Simulation summary

1. indium gallium zinc oxide in No. 160, Bi replacing Zn: DD-RSH-CAM emission width at 300 K (hole capture at charge +1) 0.61 eV
2. gaseous TeH(SiH3), name: hydrido(silyl)tellurium: binary-encounter-Bethe (BEB) theory on Hartree-Fock orbitals with an ωB97M-V threshold (remark: not checked against measurements) total electron-impact ionization cross section at 70 eV 9.99 Å², total electron-impact ionization cross section at 100 eV 9.09 Å², total electron-impact ionization cross section at 200 eV 6.54 Å², total electron-impact ionization cross section at 500 eV 3.56 Å², total electron-impact ionization cross section at 1000 eV 2.09 Å²
3. pseudomorphic Re on Hf(0001): RPBE (remark: the same calculation in r2SCAN+rVV10 missed its lab check on wetting; the slab's magnetism may be an artefact) energy per atom to add monolayer 1 from the unstrained bulk metal (negative if it wets) 1.14 eV, energy per atom to add monolayer 2 from the unstrained bulk metal 0.67 eV, energy per atom to add monolayer 3 from the unstrained bulk metal 0.74 eV, change in surface energy from the first monolayer, against the bulk metal 2.01 J/m², binding energy per atom of the first monolayer against free atoms (positive if bound) 5.91 eV, energy per atom to bury the first monolayer under the substrate's top layer -0.83 eV
4. tungsten disilicide, [001]-oriented step edge on the (110) face, C11b structure, unreconstructed, one layer high, from the vicinal (310) surface with terraces 4.5 Å wide: LDA on rescaled PBEsol geometries (remark: the same calculation in r2SCAN+rVV10 missed its lab check) step formation energy per period 1391 meV, step formation energy per length 178.5 meV/Å